First-principles data

At the optB86b-vdW level, alpha-LiBi(110) (7.1 Å film) (remark: doubtful) shows a work function of 4.42 eV.
At the WC level, ordered Zr0.5Ti0.5N(110) (space group P4/mmm, No. 123) (11.0 Å film) shows a work function of 2.47 eV.